Relaxed structures from a DFT study of S on Te's site at the Zn core of the 30° Shockley partial in ZnTe (F-43m)

They can include metastable forms and reference structures, such as a clean host or a free molecule. Learned potentials proposed many of the starting structures, and made any amorphous part.

The defect in the dipole's cell (STe287Zn288, charge -2), relaxed in r2SCAN:
576
Lattice="23.1802 -21.2111 1.0321 21.8721 21.2111 -1.1864 0 0 17.2967" pbc="T T T"
Te 11.872 10.125 -0.564
Zn 29.393 11.062 -0.53
Te 29.39 13.688 -0.491
Te 16.93 6.583 -0.389
Te 24.459 6.607 -0.353
Zn 19.428 7.466 -0.351
Zn 26.944 7.501 -0.414
Te 19.412 10.12 -0.378
Te 26.912 10.142 -0.434
Zn 14.382 10.997 -0.448
Zn 21.911 11.009 -0.376
Te 14.411 13.66 -0.434
Zn 16.922 14.535 -0.357
Zn 24.422 14.557 -0.382
Zn 24.535 3.961 -0.264
Te 21.922 13.658 -0.347
Te 24.46 17.201 -0.305
Zn 19.495 18.085 -0.254
Te 27.238 -0.457 -0.063
Zn 22.236 0.429 -0.08
Zn 14.737 0.342 0
Zn 19.897 -3.103 0.105
Zn 27.418 -3.098 0.143
Zn 29.726 0.404 0.071
Te 17.423 -3.99 0.171
Te 32.566 -3.828 0.295
Te 15.004 -7.527 0.357
Zn 32.549 -6.518 0.386
Zn 12.473 -3.084 0.357
Zn 10.016 -6.636 0.592
Te 10 -4.028 0.644
Zn 35.135 -2.995 0.695
Te 40.162 -4.024 0.759
Zn 5.089 -3.094 0.814
Te 42.822 -0.468 0.912
Te 5.18 -0.444 0.935
Zn 40.354 0.435 0.977
Zn 2.732 0.454 1.036
Te 35.128 -0.377 1.057
Te 40.542 3.084 1.199
Zn 5.513 3.976 1.282
Zn 35.574 4.014 1.386
Te 35.648 6.653 1.424
Zn 8.105 7.479 1.484
Te 10.688 2.975 1.568
Te 33.112 3.148 1.571
Zn 30.659 7.574 1.608
Te 30.647 10.199 1.617
Zn 13.17 3.903 1.72
Te 13.15 6.578 1.673
Te 28.201 6.618 1.737
Te 15.648 10.118 1.725
Zn 25.663 11.026 1.738
Zn 28.155 14.577 1.688
Zn 28.276 3.972 1.829
Te 20.703 6.599 1.82
Zn 15.653 7.456 1.759
Zn 23.196 7.485 1.808
Te 23.168 10.133 1.784
Zn 18.152 10.999 1.78
Te 18.172 13.653 1.806
Te 25.662 13.669 1.769
Zn 20.676 14.544 1.821
Te 18.287 3.067 1.879
Te 25.798 3.075 1.9
Zn 20.773 3.949 1.901
Te 20.727 17.193 1.899
Zn 23.232 18.099 1.872
S 30.772 -0.463 2.004
Zn 11.169 0.3 1.985
Te 23.495 -0.46 2.098
Zn 18.503 0.424 2.097
Zn 25.965 0.428 2.078
Te 16.053 -0.475 2.17
Te 26.152 -18.105 2.291
Zn 21.166 -17.221 2.324
Te 21.167 -3.987 2.276
Te 28.73 -3.929 2.322
Zn 16.166 -3.111 2.339
Zn 23.652 -3.104 2.26
Zn 31.153 -2.813 2.292
Te 21.247 -14.573 2.399
Te 28.753 -14.572 2.407
Zn 23.751 -13.682 2.379
Te 23.777 -11.029 2.4
Zn 18.767 -10.158 2.439
Zn 26.283 -10.142 2.417
Te 18.744 -7.516 2.414
Te 26.28 -7.485 2.379
Zn 21.232 -6.631 2.364
Zn 28.788 -6.592 2.429
Zn 16.266 -13.684 2.493
Te 31.301 -11.055 2.505
Te 16.277 -11.046 2.52
Zn 13.754 -6.654 2.535
Te 13.715 -4.036 2.486
Zn 32.866 0.593 2.533
Zn 33.804 -10.157 2.608
Te 33.818 -7.477 2.551
Zn 11.279 -10.157 2.685
Te 11.265 -7.535 2.726
Zn 36.34 -6.638 2.75
Te 36.395 -3.986 2.83
Zn 8.806 -3.104 2.85
Zn 38.921 -3.119 2.927
Te 6.304 -4.003 2.951
Te 8.86 -0.478 3.087
Te 39.094 -0.469 3.11
Zn 44.067 0.445 3.089
Zn 6.438 0.479 3.091
Te 1.478 -0.455 3.183
Zn 36.595 0.389 3.173
Te 6.775 3.11 3.448
Zn 39.291 3.979 3.37
Te 36.819 3.064 3.486
Zn 9.364 3.925 3.641
Zn 34.413 7.558 3.599
Zn 31.978 4.113 3.749
Te 9.351 6.596 3.67
Te 31.914 6.729 3.749
Zn 11.87 7.454 3.815
Te 11.876 10.136 3.758
Zn 29.396 11.061 3.796
Te 29.39 13.688 3.836
Te 14.507 3.05 3.939
Te 29.562 3.03 3.935
Te 16.933 6.592 3.939
Zn 26.949 7.499 3.903
Te 19.413 10.124 3.947
Te 26.914 10.142 3.891
Zn 14.386 11.004 3.877
Zn 21.912 11.012 3.949
Te 14.411 13.665 3.888
Zn 24.421 14.558 3.943
Zn 29.787 0.338 4.033
Zn 16.997 3.936 4.023
Zn 24.535 3.961 4.047
Te 24.461 6.608 3.969
Zn 19.431 7.472 3.975
Te 21.922 13.661 3.977
Zn 16.921 14.538 3.969
Te 24.458 17.203 4.016
Te 22.056 3.074 4.077
Zn 19.494 18.088 4.073
Te 27.259 -0.45 4.231
Zn 22.243 0.431 4.249
Te 12.355 -0.5 4.314
Te 19.778 -0.46 4.272
Zn 14.79 0.421 4.32
Te 24.929 -3.981 4.437
Zn 19.905 -3.103 4.432
Te 22.4 -18.114 4.474
Zn 24.916 -17.217 4.46
Te 24.997 -14.563 4.537
Te 22.498 -7.509 4.529
Zn 24.995 -6.628 4.529
Te 17.434 -3.996 4.501
Te 32.574 -3.805 4.515
Zn 27.419 -3.085 4.458
Te 17.506 -14.584 4.634
Zn 19.999 -13.691 4.568
Zn 27.516 -13.685 4.571
Te 20.019 -11.043 4.594
Te 27.543 -11.023 4.584
Zn 22.515 -10.156 4.56
Te 30.07 -7.471 4.602
Zn 17.489 -6.632 4.58
Zn 12.455 -3.111 4.638
Zn 15.031 -10.16 4.695
Zn 30.06 -10.147 4.657
Te 15.011 -7.532 4.686
Zn 32.56 -6.49 4.659
Te 12.537 -11.024 4.828
Zn 10.021 -6.653 4.911
Zn 33.153 0.674 4.875
Te 10.002 -4.038 4.983
Zn 35.14 -3.068 4.992
Te 40.162 -4.02 5.086
Zn 5.089 -3.095 5.132
Te 42.818 -0.465 5.24
Te 5.186 -0.446 5.243
Zn 40.343 0.435 5.291
Te 35.479 -0.469 5.409
Zn 10.045 0.301 5.41
Zn 2.738 0.456 5.352
Te 40.536 3.085 5.514
Zn 5.528 3.972 5.622
Zn 35.63 4.049 5.655
Te 35.671 6.678 5.733
Te 10.583 2.968 5.809
Zn 8.114 7.462 5.841
Te 33.185 3.179 5.881
Zn 30.665 7.567 5.923
Te 30.65 10.194 5.944
Te 13.124 6.526 5.998
Te 28.211 6.598 6.046
Te 15.638 10.102 6.049
Zn 28.146 14.571 6.015
Zn 13.133 3.822 6.054
Zn 28.293 3.939 6.073
Te 20.706 6.6 6.144
Zn 15.627 7.432 6.085
Zn 23.198 7.484 6.129
Te 23.166 10.131 6.108
Zn 18.143 10.99 6.105
Zn 25.661 11.021 6.06
Te 18.169 13.647 6.13
Te 25.655 13.662 6.094
Zn 20.674 14.541 6.146
Te 18.296 3.068 6.208
Te 25.807 3.077 6.211
Zn 20.78 3.951 6.226
Te 20.729 17.192 6.224
Zn 23.237 18.099 6.197
Te 31.063 -0.388 6.313
Te 23.52 -0.455 6.421
Zn 18.509 0.423 6.415
Zn 25.999 0.436 6.376
Te 16.057 -0.467 6.486
Te 26.16 -18.105 6.614
Zn 21.162 -17.223 6.644
Te 21.175 -3.982 6.604
Te 28.744 -3.954 6.634
Zn 16.155 -3.109 6.649
Zn 23.66 -3.099 6.584
Zn 31.241 -3.001 6.632
Te 21.244 -14.574 6.72
Te 28.758 -14.576 6.738
Zn 23.748 -13.685 6.7
Te 23.774 -11.032 6.722
Zn 26.279 -10.149 6.738
Te 18.75 -7.51 6.741
Te 26.273 -7.495 6.699
Zn 21.239 -6.626 6.689
Zn 28.778 -6.607 6.741
Zn 16.288 -13.67 6.809
Te 31.302 -11.065 6.837
Te 16.287 -11.036 6.844
Zn 18.776 -10.15 6.763
Zn 13.751 -6.637 6.849
Te 13.7 -4.018 6.802
Zn 33.799 -10.15 6.925
Te 33.809 -7.469 6.855
Zn 11.279 -10.152 7.006
Te 11.266 -7.529 7.055
Zn 36.338 -6.662 7.081
Te 36.395 -4.008 7.159
Zn 8.766 -3.067 7.154
Te 6.285 -4.014 7.276
Zn 38.921 -3.129 7.258
Zn 6.476 0.39 7.412
Zn 44.073 0.444 7.412
Te 1.487 -0.455 7.506
Te 8.87 -0.512 7.545
Te 39.145 -0.476 7.477
Zn 36.706 0.485 7.528
Zn 39.335 3.996 7.697
Te 6.759 3.057 7.785
Te 36.846 3.119 7.805
Zn 34.424 7.555 7.907
Zn 9.349 3.794 7.986
Zn 31.938 4.075 8.01
Te 9.358 6.516 8.011
Te 31.928 6.701 8.066
Zn 11.857 7.442 8.131
Te 11.868 10.126 8.074
Zn 29.396 11.059 8.119
Zn 26.954 7.488 8.21
Te 26.916 10.133 8.21
Zn 14.381 10.99 8.202
Te 14.41 13.652 8.217
Te 29.391 13.685 8.159
Te 14.491 3.012 8.267
Te 29.515 3.101 8.281
Zn 16.97 3.924 8.337
Te 16.928 6.585 8.26
Te 24.464 6.606 8.291
Zn 19.427 7.467 8.297
Te 19.41 10.121 8.271
Zn 21.91 11.01 8.272
Te 21.92 13.659 8.302
Zn 16.921 14.529 8.294
Zn 24.421 14.556 8.268
Te 24.458 17.201 8.345
Zn 29.722 0.462 8.413
Te 22.063 3.073 8.4
Zn 24.543 3.961 8.363
Zn 19.498 18.083 8.4
Te 12.339 -0.554 8.51
Te 19.778 -0.456 8.596
Te 27.26 -0.454 8.565
Zn 14.735 0.343 8.65
Zn 22.25 0.43 8.566
Te 22.398 -18.115 8.796
Zn 24.915 -17.22 8.78
Te 17.427 -3.987 8.82
Te 24.946 -3.977 8.76
Zn 19.901 -3.1 8.754
Zn 27.447 -3.1 8.768
Te 24.992 -14.565 8.859
Zn 20.013 -13.684 8.893
Zn 27.508 -13.687 8.892
Te 20.025 -11.037 8.919
Te 27.537 -11.026 8.907
Zn 22.522 -10.153 8.885
Te 22.504 -7.505 8.854
Te 30.059 -7.481 8.923
Zn 17.486 -6.625 8.904
Zn 25.002 -6.626 8.851
Te 32.576 -3.887 8.882
Te 17.519 -14.571 8.958
Zn 15.032 -10.154 9.014
Zn 30.051 -10.149 8.977
Te 15.006 -7.524 9.005
Zn 32.567 -6.567 9.003
Zn 12.473 -3.084 9.005
Te 12.537 -11.028 9.149
Zn 10.016 -6.636 9.24
Te 10 -4.029 9.293
Zn 35.115 -3.137 9.311
Te 40.164 -4.027 9.414
Zn 5.088 -3.093 9.463
Te 42.841 -0.471 9.577
Te 5.177 -0.444 9.584
Zn 40.381 0.441 9.645
Te 35.386 -0.462 9.658
Zn 2.729 0.454 9.687
Te 40.55 3.089 9.848
Zn 5.511 3.973 9.931
Zn 35.69 4.074 9.99
Te 35.671 6.694 10.061
Zn 8.103 7.474 10.132
Zn 33.176 0.72 10.164
Te 10.686 2.976 10.216
Te 33.178 3.279 10.221
Zn 30.672 7.559 10.239
Te 13.146 6.581 10.322
Te 30.653 10.186 10.264
Zn 28.155 14.576 10.335
Zn 13.168 3.906 10.368
Zn 28.259 3.987 10.434
Te 28.204 6.627 10.381
Zn 15.651 7.455 10.409
Te 15.645 10.118 10.377
Te 23.168 10.131 10.43
Zn 18.15 10.997 10.43
Zn 25.665 11.019 10.381
Te 25.663 13.663 10.415
Te 18.29 3.068 10.525
Te 25.797 3.078 10.541
Zn 20.776 3.949 10.544
Te 20.705 6.599 10.466
Zn 23.198 7.484 10.451
Te 18.171 13.652 10.458
Zn 20.675 14.541 10.472
Zn 23.233 18.098 10.523
Zn 11.168 0.301 10.633
Te 20.727 17.191 10.553
Te 23.519 -0.456 10.746
Te 30.959 -0.437 10.713
Zn 18.506 0.424 10.743
Zn 25.994 0.438 10.708
Te 16.055 -0.474 10.817
Te 26.149 -18.106 10.94
Te 21.177 -3.981 10.924
Zn 23.665 -3.101 10.904
Zn 21.177 -17.22 10.974
Te 21.249 -14.572 11.047
Zn 23.753 -13.685 11.027
Te 23.775 -11.032 11.048
Te 26.272 -7.497 11.026
Zn 21.239 -6.625 11.011
Te 28.74 -3.964 10.969
Zn 16.166 -3.11 10.986
Zn 31.256 -3.095 11.004
Te 28.751 -14.576 11.055
Zn 16.298 -13.664 11.133
Zn 26.281 -10.153 11.064
Zn 18.777 -10.148 11.085
Te 18.75 -7.508 11.062
Zn 28.78 -6.625 11.072
Te 13.715 -4.036 11.134
Te 31.298 -11.062 11.152
Te 16.286 -11.031 11.167
Te 33.816 -7.496 11.198
Zn 13.754 -6.655 11.182
Zn 11.281 -10.159 11.329
Zn 33.805 -10.175 11.255
Te 11.266 -7.537 11.374
Zn 36.338 -6.665 11.405
Te 36.388 -4.001 11.486
Zn 8.806 -3.105 11.498
Te 6.304 -4.004 11.599
Zn 38.921 -3.133 11.58
Te 8.859 -0.478 11.735
Zn 6.438 0.479 11.738
Te 1.481 -0.456 11.84
Te 39.093 -0.472 11.784
Zn 44.072 0.445 11.755
Zn 36.649 0.486 11.847
Zn 39.339 3.995 12.026
Te 6.774 3.11 12.097
Te 36.838 3.114 12.142
Zn 34.428 7.557 12.249
Zn 9.364 3.925 12.29
Te 9.35 6.596 12.32
Zn 31.904 4.101 12.414
Te 31.923 6.714 12.399
Te 11.872 10.138 12.415
Zn 29.396 11.058 12.439
Zn 11.869 7.455 12.466
Te 26.915 10.14 12.538
Zn 14.383 11.002 12.53
Te 14.406 13.666 12.548
Te 29.39 13.686 12.482
Te 14.507 3.051 12.586
Te 29.496 3.107 12.624
Te 16.933 6.591 12.587
Te 24.46 6.608 12.616
Zn 19.432 7.47 12.622
Zn 26.946 7.498 12.553
Te 19.413 10.122 12.594
Zn 21.913 11.009 12.596
Te 21.923 13.657 12.625
Zn 16.919 14.536 12.621
Zn 24.423 14.555 12.589
Te 22.056 3.073 12.723
Zn 16.998 3.936 12.67
Zn 24.532 3.964 12.694
Te 24.461 17.2 12.665
Zn 19.492 18.087 12.725
Te 19.783 -0.46 12.917
Te 27.25 -0.457 12.902
Zn 22.25 0.43 12.892
Zn 29.698 0.486 12.89
Te 12.355 -0.501 12.961
Zn 14.789 0.422 12.967
Te 22.4 -18.115 13.129
Zn 24.917 -17.219 13.112
Te 17.435 -3.996 13.147
Te 24.942 -3.977 13.085
Zn 19.906 -3.103 13.077
Zn 27.443 -3.106 13.11
Te 24.995 -14.566 13.187
Zn 20.01 -13.685 13.218
Zn 27.514 -13.693 13.221
Te 20.022 -11.038 13.243
Te 27.537 -11.032 13.234
Zn 22.519 -10.154 13.209
Te 22.501 -7.505 13.178
Zn 17.49 -6.632 13.228
Zn 24.999 -6.627 13.177
Te 32.577 -3.905 13.236
Te 17.513 -14.573 13.286
Zn 15.033 -10.161 13.343
Zn 30.055 -10.168 13.309
Te 15.011 -7.533 13.335
Te 30.057 -7.495 13.255
Zn 32.565 -6.588 13.341
Zn 12.455 -3.111 13.286
Te 12.536 -11.028 13.477
Zn 10.021 -6.654 13.559
Te 10.002 -4.039 13.631
Te 40.156 -4.021 13.742
Zn 35.116 -3.128 13.651
Zn 5.091 -3.095 13.78
Te 42.802 -0.466 13.9
Te 5.19 -0.446 13.892
Te 35.364 -0.46 13.993
Zn 40.327 0.438 13.978
Zn 2.744 0.456 14.004
Zn 10.046 0.301 14.058
Te 40.536 3.085 14.179
Zn 5.53 3.971 14.272
Zn 35.679 4.062 14.346
Te 35.668 6.684 14.395
Te 10.584 2.968 14.458
Zn 8.114 7.46 14.492
Zn 33.169 0.722 14.581
Te 33.165 3.283 14.577
Te 13.124 6.527 14.648
Zn 30.658 7.569 14.579
Te 30.649 10.194 14.588
Zn 13.134 3.822 14.702
Te 28.199 6.616 14.714
Zn 15.628 7.431 14.734
Te 15.639 10.101 14.698
Zn 25.661 11.021 14.709
Te 25.656 13.661 14.741
Zn 28.146 14.57 14.661
Zn 28.252 3.97 14.807
Te 20.706 6.599 14.792
Zn 23.197 7.483 14.78
Te 23.167 10.129 14.756
Zn 18.144 10.988 14.753
Te 18.171 13.645 14.778
Zn 20.676 14.539 14.793
Zn 23.239 18.098 14.843
Te 18.296 3.067 14.855
Te 25.785 3.077 14.869
Zn 20.78 3.95 14.874
Te 20.731 17.19 14.871
Te 16.057 -0.468 15.132
Te 23.511 -0.457 15.073
Te 30.954 -0.437 15.118
Zn 18.508 0.422 15.059
Zn 25.985 0.438 15.052
Te 21.172 -3.984 15.25
Zn 23.657 -3.102 15.23
Te 26.163 -18.105 15.265
Zn 21.166 -17.223 15.3
Te 26.268 -7.498 15.35
Zn 21.237 -6.628 15.338
Te 28.733 -3.961 15.302
Zn 16.154 -3.11 15.297
Te 21.242 -14.574 15.373
Te 28.758 -14.577 15.388
Zn 23.748 -13.686 15.351
Te 23.772 -11.033 15.372
Zn 18.776 -10.151 15.413
Zn 26.277 -10.153 15.388
Te 18.749 -7.511 15.39
Zn 28.774 -6.619 15.397
Zn 31.255 -3.097 15.358
Zn 16.293 -13.669 15.466
Te 31.301 -11.067 15.491
Te 16.285 -11.036 15.495
Te 33.805 -7.472 15.548
Zn 13.751 -6.638 15.498
Te 13.7 -4.019 15.45
Zn 33.799 -10.155 15.592
Zn 11.28 -10.155 15.659
Te 11.266 -7.532 15.703
Zn 36.331 -6.644 15.738
Te 36.372 -3.984 15.831
Zn 8.767 -3.068 15.802
Te 6.287 -4.015 15.923
Zn 38.907 -3.124 15.909
Te 39.049 -0.467 16.12
Zn 6.479 0.391 16.062
Zn 44.076 0.444 16.062
Te 1.488 -0.456 16.153
Te 8.873 -0.513 16.193
Zn 36.571 0.448 16.291
Te 6.761 3.057 16.434
Zn 39.31 3.986 16.359
Te 36.819 3.097 16.49
Zn 9.351 3.794 16.635
Zn 34.415 7.549 16.586
Te 9.36 6.516 16.662
Te 31.909 6.719 16.723
Zn 31.89 4.105 16.801
Zn 11.859 7.441 16.783
Te 14.492 3.011 16.914
Te 29.495 3.051 16.963
Zn 16.971 3.923 16.986
Te 22.056 3.072 17.052
Te 12.34 -0.554 17.158
Te 19.768 -0.46 17.242
Te 22.401 -18.116 17.448
Zn 24.917 -17.218 17.43
Te 24.927 -3.983 17.408
Te 24.993 -14.564 17.509
Zn 20.002 -13.69 17.545
Zn 27.509 -13.683 17.542
Zn 22.517 -10.158 17.535
Te 22.499 -7.51 17.504
Zn 24.996 -6.63 17.504
Te 17.506 -14.58 17.615
Te 20.02 -11.043 17.569
Te 27.538 -11.022 17.557
Zn 30.052 -10.143 17.63
Te 30.057 -7.472 17.579
Zn 17.484 -6.628 17.553
Zn 15.028 -10.157 17.668
Te 12.534 -11.033 17.801
